First-principles data

crystal	symmetry	theory	result
BaAg9In2	R-3m	r2SCAN	field gradient Vzz (Ba) 0.95 ×10²¹ V/m²; field gradient's asymmetry (Ba) 0.00; quadrupole coupling size (Ba) 5.43 MHz; highest NQR line (Ba) 2.72 MHz; field gradient Vzz (In) -3.04 ×10²¹ V/m²; field gradient's asymmetry (In) 0.00
Nd₃FeO₆	Cmc2₁	r2SCAN+U	effective density of valence states at 300 K 4.8e+20 per cm³; distance to the next valence band of its spin 0.01 eV; distance to the valence top of the other spin 0.25 eV
Rb₂NaAlO₃	C2/m	HSE06	calculated band gap 4.26 eV
Sc₁₀Al₃Sb₃	P6̄2m	r2SCAN	field gradient Vzz (Al) 2.30 ×10²¹ V/m²; field gradient's asymmetry (Al) 0.35; quadrupole coupling size (Al) 8.17 MHz; highest NQR line (Al) 2.40 MHz; field gradient Vzz (Sb) 11.2 ×10²¹ V/m²; field gradient's asymmetry (Sb) 0.03
AgRh₂Te₄	Fd3̄m	r2SCAN+rVV10	mean Bader basin volume (Ag) 24.9 Å³; mean Bader basin volume (Rh) 17.8 Å³; mean Bader basin volume (Te) 29.1 Å³
Sr₂PdCu₄Ga₃	P4̄m2	r2SCAN	resistivity times mean free path along worst axis 22.5 ×10⁻¹⁶ Ω m²
Cu₂GaTe₂S	Cc	r2SCAN	calculated band gap with spin-orbit coupling 0.00 eV
Co4Pt5	I4/mmm	r2SCAN	net magnetic moment 1.05 μB/atom
Y₃Fe₆Co₂Ni	R3̄m	r2SCAN	states at the Fermi level 0.61 per eV per atom
LaCoSi2	R-3m	r2SCAN	reflectance (450 nm) 42 %; reflectance (550 nm) 45 %; reflectance (633 nm) 39 %; reflectance (650 nm) 39 %
MnTiSe₃	P2₁/m	r2SCAN+rVV10	energy above hull 84 meV/atom; cohesive energy 4.37 eV/atom; density 5.18 g/cm³
ZrNiAl₅	P4/mmm	r2SCAN	shear modulus 73.8 GPa; Young's modulus 183 GPa; Poisson ratio 0.24; density 4.20 g/cm³; hydrostatic bulk modulus 117 GPa; universal anisotropy index 0.18